DFT results

At the r²SCAN level, Ga2MnPd6 (space group C2/m, #12) shows an electric field gradient V_zz at Mn of -2.61 ×10²¹ V/m², a η_Q(Mn) of 0.40, an absolute value of eQV_zz/h at the manganese nucleus of 20.8 MHz, a frequency of the uppermost Mn NQR line of 6.06 MHz, an electric field gradient V_zz at Ga of -1.61 ×10²¹ V/m² and a η_Q(Ga) of 0.21.
At the r²SCAN level, Ga4LaMn (space group Cmcm, #63) shows an electric field gradient V_zz at La of -4.15 ×10²¹ V/m², a η_Q(La) of 0.19, an absolute value of eQV_zz/h at the lanthanum nucleus of 20.7 MHz, a frequency of the uppermost La NQR line of 4.41 MHz, an electric field gradient V_zz at Mn of -2.96 ×10²¹ V/m² and a η_Q(Mn) of 0.09.
At the r²SCAN level, YNi2In3 (space group Cmcm) shows an electric field gradient V_zz at Y of -8.58 ×10²¹ V/m², a η_Q(Y) of 0.43, an electric field gradient V_zz at Ni of -1.87 ×10²¹ V/m², a η_Q(Ni) of 0.64, an absolute value of eQV_zz/h at the nickel nucleus of 7.32 MHz and a frequency of the uppermost Ni NQR line of 3.90 MHz.
According to r²SCAN, AlCrV4 (space group P2/m, #10) has an electric field gradient V_zz at Cr of 0.85 ×10²¹ V/m², a η_Q(Cr) of 0.37, an absolute value of eQV_zz/h at the chromium nucleus of 3.07 MHz, a frequency of the uppermost Cr NQR line of 1.57 MHz, an electric field gradient V_zz at Al of 1.07 ×10²¹ V/m² and a η_Q(Al) of 0.06.